First-principles data

[r2SCAN+rVV10] As₂Te₂S [P1̄, no. 2]: computed Eg^dir (with SOC) = 0.60 eV
[r2SCAN+rVV10] ordered BaTe₀.₅Se₀.₅ [R3m, no. 160]: computed Eg^dir (with SOC) = 2.35 eV
[r2SCAN+rVV10] C12H14BiBr5N2 [P21]: computed Eg^dir (with SOC) = 1.53 eV
[r2SCAN] Li₂Sb(CO₃)(PO₄) [P2₁/m, no. 11]: computed Eg^dir (with SOC) = 4.64 eV
[r2SCAN+rVV10] RbIn2TaCl8 [P2/m]: computed Eg^dir (with SOC) = 1.08 eV
[r2SCAN+rVV10] Rb₂ThI₅Cl [I4mm, no. 107]: computed Eg^dir (with SOC) = 3.06 eV
[r2SCAN] Zr₂Pd₂AlSb [I4̄2d, no. 122]: computed Eg^dir (with SOC) = 0.66 eV
[r2SCAN+rVV10] K₂NaTlAs₂ [Ibam, no. 72]: computed Eg^dir (with SOC) = 0.66 eV
[r2SCAN] BiRhO₃ [R3c, no. 161]: computed Eg^dir (with SOC) = 1.01 eV
[r2SCAN+rVV10] GaAl2Sb3 [Cc]: computed Eg^dir (with SOC) = 1.05 eV
[r2SCAN] MgSnTeO6 [P-31c]: computed Eg^dir (with SOC) = 2.11 eV
[r2SCAN+rVV10] C₂₀H₂₄Cl₆Sn₂ [P1̄, no. 2]: computed Eg^dir (with SOC) = 2.43 eV
[r2SCAN] RbBi3O4Br2 [Amm2]: computed Eg^dir (with SOC) = 2.67 eV
[r2SCAN+rVV10] RbLiHgBr₄ [P2₁/m, no. 11]: computed Eg^dir (with SOC) = 2.51 eV
[r2SCAN+rVV10] Cs₂TlIrBr₆ [Fm3̄m, no. 225]: computed Eg^dir (with SOC) = 1.51 eV
[r2SCAN] CsCdHfF₇ [Cmcm, no. 63]: computed Eg^dir (with SOC) = 6.02 eV